First-principles data

GGA-PBEsol predicts that neutral Pb on the Cd site (Pb_Cd) in K2CdPbO4 (space group No. 10) (32-atom host supercell, chemical potentials taken from the elemental phases) has an E_form of 0.60 eV.
HSE predicts that neutral Ge on the Si site (Ge_Si) in Sr2AgGeSi2 (space group No. 69) (24-atom host supercell, chemical potentials taken from the elemental phases) (remark: doubtful: it includes the strain energy of another functional's geometry) has an E_form of -0.13 eV.
HSE predicts that a neutral Si vacancy in V2MoSi (space group P42/mmc) (32-atom cell, from the pure elements) (remark: doubtful: it includes the strain energy of another functional's geometry) has an E_form of 5.87 eV.
DFT-LDA predicts that a neutral Si interstitial (Si_i) in Zn2Si3O8 (space group No. 12) (39-atom host supercell, chemical potentials taken from the elemental phases) (remark: doubtful: it includes the strain energy of another functional's geometry) has an E_form of 1.89 eV.
GGA-PBEsol gives a neutral O vacancy in Hf4O (space group Pm-3m) (40-atom cell, Hf-rich) an E_form of 0.34 eV.
SCAN gives a neutral Ag-on-Pd antisite in Pd3Ag2S (space group P4132) (24-atom cell, from the pure elements) (remark: doubtful: it includes the strain energy of another functional's geometry) an E_form of 0.81 eV.
MACE-MPA-0 (machine-learned potential) predicts that a neutral H interstitial in Cd4Se3Te (space group Pm) (32-atom cell, from the pure elements) has an E_form of 1.11 eV.
PET-OMAD-S (machine-learned potential) predicts that a neutral Mo vacancy (8-fold site) in Ti2Mo4Si5 (space group C2/c) (44-atom cell, from the pure elements) has an E_form of 1.12 eV.
MACE-MPA-0 (machine-learned potential) gives a neutral B interstitial in Ta2NbMoCo8 (space group P3m1) (36-atom cell, from the pure elements) an E_form of 0.58 eV.
r²SCAN gives a neutral La vacancy (site 1 of 7) in La7RuPt4 (space group Cm) (36-atom cell, from the pure elements) an E_form of 2.35 eV.
HSE gives neutral Zr on the Hf site (Zr_Hf) (site 2 of 2) in Hf4ZrTiN6 (space group No. 143) (36-atom host supercell, chemical potentials taken from the elemental phases) (remark: doubtful: it includes the strain energy of another functional's geometry) an E_form of -0.10 eV.
GGA-PBEsol predicts that neutral As on the Cd site (As_Cd) in CdPbAs2 (space group No. 122) (32-atom host supercell, chemical potentials taken from the elemental phases) has an E_form of 1.10 eV.
PET-OMAD-S (machine-learned potential) predicts that neutral La on the Al site (La_Al) in La2AlSi2 (space group No. 127) (30-atom host supercell, chemical potentials taken from the elemental phases) has an E_form of 0.67 eV.
HSE gives the neutral C vacancy (V_C) (next to 3 Nb and 1 Si) in NbSiC2 (space group No. 31) (32-atom host supercell, chemical potentials taken from the elemental phases) (remark: doubtful: it includes the strain energy of another functional's geometry) an E_form of 1.03 eV.
r²SCAN gives the neutral O vacancy (V_O) in quadruple perovskite Fe4Cu3CdO12 (40-atom host supercell, chemical potentials taken from the elemental phases) an E_form of 1.88 eV.
GGA-PBEsol gives the neutral vanadium vacancy (Vac_V) (site 2 of 3) in ZrV3Mo2N6 (space group No. 156) (48-atom host supercell, chemical potentials taken from the elemental phases) an E_form of 3.53 eV.
DFT-LDA gives the neutral Y vacancy (V_Y) in YCoSi (space group No. 129) (24-atom host supercell, chemical potentials taken from the elemental phases) (remark: doubtful: it includes the strain energy of another functional's geometry) an E_form of 3.53 eV.
GGA-PBEsol predicts that a neutral Al-on-W antisite in WFe4Al (space group F-43m) (24-atom cell, from the pure elements) has an E_form of -0.36 eV.
HSE predicts that a neutral Cr vacancy in CrAlF6 (space group P-31c) (48-atom cell, from the pure elements) (remark: doubtful: it includes the strain energy of another functional's geometry) has an E_form of 16.57 eV.
HSE predicts that a neutral Hf interstitial in MgHfPt2Bi2 (space group Fdd2) (24-atom cell, from the pure elements) (remark: doubtful: it includes the strain energy of another functional's geometry) has an E_form of 2.79 eV.
r²SCAN predicts that neutral Si on the P site (Si_P) in NiSiP2 (space group No. 115) (32-atom host supercell, chemical potentials taken from the elemental phases) has an E_form of 1.11 eV.
r²SCAN gives neutral vanadium on the Ta site in TaVSi (space group No. 189) (27-atom host supercell, chemical potentials taken from the elemental phases) (remark: doubtful) an E_form of 0.57 eV.
r2SCAN+SOC gives neutral C on the N site (C_N) (site 4 of 5) in Hf5TiCN5 (space group No. 6) (24-atom host supercell, chemical potentials taken from the elemental phases) (remark: doubtful: it includes the strain energy of another functional's geometry) an E_form of 1.17 eV.
r²SCAN gives a neutral H interstitial (H_i) in CaYIr4 (space group No. 216) (24-atom host supercell, chemical potentials taken from the elemental phases) an E_form of 0.24 eV.
r²SCAN predicts that a neutral H interstitial (H_i) in ordered Mg0.5Cd0.5S0.5Se0.5 (space group No. 156) (48-atom host supercell, chemical potentials taken from the elemental phases) has an E_form of 2.16 eV.
r²SCAN predicts that neutral Co on the Ru site (Co_Ru) in ordered Ta0.5Nb0.5Ru2Co (space group No. 123) (32-atom host supercell, chemical potentials taken from the elemental phases) has an E_form of 0.34 eV.
SevenNet-0+D3(BJ) (machine-learned potential) gives a neutral H interstitial (H_i) in Na3POS3 (space group No. 36) (32-atom host supercell, chemical potentials taken from the elemental phases) an E_form of 0.10 eV.
GGA-PBEsol predicts that a neutral H interstitial (H_i) in NbW5Mo2 (space group No. 12) (24-atom host supercell, chemical potentials taken from the elemental phases) has an E_form of 0.40 eV.
PET-OMAD-S (machine-learned potential) predicts that the neutral Al vacancy (V_Al) in Ti9InAl2 (space group No. 123) (24-atom host supercell, chemical potentials taken from the elemental phases) has an E_form of 3.18 eV.
r²SCAN predicts that a neutral O interstitial (O_i) in rhombohedral double perovskite Ba2BiTaO6 (40-atom host supercell, chemical potentials taken from the elemental phases) has an E_form of 0.75 eV.
optPBE-vdW predicts that a neutral Se vacancy (next to 6 Sn) in InSn3Se4 (space group P4/mmm) (32-atom cell, from the pure elements) (remark: doubtful: it includes the strain energy of another functional's geometry) has an E_form of 1.82 eV.
r²SCAN predicts that a neutral Si vacancy in Ni5Ga2Si (space group I4/mmm) (32-atom cell, from the pure elements) has an E_form of 3.22 eV.